Simulation summary

r2SCAN predicts that Ta$_{4}$FeRh [P4/mcc] has a volume of 16.2 Å³ per atom.
r2SCAN predicts that V$_\text{Ta}$[0] (next to 4 Au, 4 Nb and 6 Ta) in Ta$_{3}$Nb$_{2}$Au [P4/mmm] (24-site supercell) has a density of states within about 0.4 eV of the Fermi level of 0.942 states/eV per atom.
HSE06 predicts that Zr3AlSe [Cmcm] has a volume of 21.3 Å³ per atom.
HSE06 predicts that V$_\text{Ti}$[0] (8-fold site) in Ti$_{5}$Ge$_{3}$N [P6$_{3}$/mcm] (36-site supercell) has a density of states within about 0.4 eV of the Fermi level of 0.439 states/eV per atom.
LDA gives Nb$_\text{V}$ (3-fold site) in Ba$_{3}$V$_{2}$O$_{3}$S$_{4}$ [P6$_{3}$] (1 of 4 replaced) a density of states within about 0.4 eV of the Fermi level of 0.282 states/eV per atom, a spin polarisation near the Fermi level of 68.65 %, a net spin moment of the cell of 3.221 μB and a largest spin moment on one atom of 1.440 μB.
LDA predicts that As$_\text{Se}$ (next to 1 Mo and 2 Ti) in a sheet of TiMoSe$_{4}$ (As doping level: 6.25%) has a density of states within about 0.4 eV of the Fermi level of 0.635 states/eV per atom.
GAM predicts that Ge$_\text{Ga}$ in ordered Sc$_{0.75}$Ga$_{0.25}$N [C2/m] (1 of 4 replaced) has a substitution energy of 1.37 eV.
r2SCAN predicts that Ga$_\text{Zn}$ in B2 ScZn (1 of 16 replaced) has a density of states within about 0.4 eV of the Fermi level of 0.726 states/eV per atom.
r2SCAN predicts that the (100) surface of YbCuAs2 [P4/nmm] (5.8 Å film) (remark: doubtful) has a density of states within about 0.2 eV of the Fermi level of 1.672 states/eV per atom.
HSE06 predicts that MgZn$_{2}$F$_{6}$ [P$\bar{3}$1m] has a formation energy of -2.86 eV per atom.
MACE-MPA-0 (machine-learned potential) gives TiIrO4 [I41md] a shear modulus (Hill average) of 64.92 GPa, a Young's modulus (Hill average) of 177.0 GPa, an elastic constant C11 of 392.6 GPa, an elastic constant C12 of 86.94 GPa, an elastic constant C13 of 168.8 GPa and an elastic constant C33 of 310.8 GPa.
HSE06@PBE gives KHgSe [C2/m] a theoretical band gap of 1.23 eV.
HSE06 predicts that V$_\text{Ag}$[0] in AuAg$_{4}$In$_{7}$ [Amm2] (24-site supercell) has a density of states within about 0.4 eV of the Fermi level of 0.344 states/eV per atom.
PBEsol predicts that W$_\text{Ta}$[0] (site 3 of 3) in Ti$_{5}$Ta$_{5}$W$_{2}$ [C2/m] (36-atom supercell, referenced to the pure elements) has a formation energy of -0.24 eV.
PBEsol gives LaBi$_{2}$AlO$_{6}$ [R3] a theoretical widest gap near the Fermi level of 2.786 eV and a theoretical gap between filled and empty levels of 2.786 eV.
PBEsol gives a (110)-oriented slab of Au$_{8}$Ag (slab thickness ca. 12 Å, Miller indices {100} in the underlying cubic lattice, Cu substitution at the outermost Au positions) a mean distance to the nearest neighbour of 2.682 Å, a height between the outermost atoms of 9.392 Å and a distance from a replaced site to the nearest atom of the rest of the film of 2.575 Å.
LDA predicts that Zr$_{3}$CrO [Cmcm] has a density of states within about 0.4 eV of the Fermi level of 0.951 states/eV per atom.
r2SCAN+rVV10 predicts that HfZrCoSi$_{2}$ [C2/m] has a density of states within about 0.4 eV of the Fermi level of 0.573 states/eV per atom.
HSE06 predicts that the (11$\bar{2}$0) NaYTl$_{2}$Cl$_{6}$ surface [R$\bar{3}$] (11.3 Å slab) has a mean distance to the nearest neighbour of 2.703 Å, a distance between the film's outermost nuclei of 10.32 Å and a shortest distance between two atoms of 2.534 Å.
r2SCAN predicts that the (110) Pd$_{4}$Au$_{5}$ surface [I4/mmm] (12.0 Å slab) has a density of states within about 0.2 eV of the Fermi level of 0.637 states/eV per atom.
LDA gives As substituting for Si (next to 6 Mo, 3 Si and 1 Ti) in Ti2Mo4Si5 [C2/c] (1 in 20) (remark: doubtful: it includes the strain energy of another functional's geometry) a substitution energy of 0.91 eV.
PBEsol gives the (100) RuZn$_{3}$ surface [I4/mmm] (3.7 Å slab) a density of states within about 0.2 eV of the Fermi level of 0.704 states/eV per atom.
PBEsol gives a neutral N vacancy in MoN [P63/mmc] (32-atom cell) a density of states within about 0.4 eV of the Fermi level of 0.419 states/eV per atom.
HSE06 predicts that the (10-10) surface of MgCdZnSe3 [P63mc] (3.6 Å film) has a mean distance to the nearest neighbour of 2.459 Å, a distance between the film's outermost nuclei of 2.201 Å and a shortest distance between two atoms of 2.383 Å.